[r2SCAN+SOC] Sc-Co-Ga compound Sc₂Co₃Ga (R3̄m): calculated band gap = 0.00 eV
[HISS] Hf-Nb-Au compound HfNb₂Au (P4/mmm): calculated band gap = 0.00 eV